An ordered monolayer of C6H6O (R-OH → RO* + ½ H2, R = phenyl) on clean Cu(111) (3.64 molecules per nm², 1 per cell) was studied in optB88-vdW on rev-vdW-DF2 geometries (remark: not checked against measurements), where its ΔE_rxn per molecule (vs uncoated surface + gas, negative if favourable) equals -0.65 eV.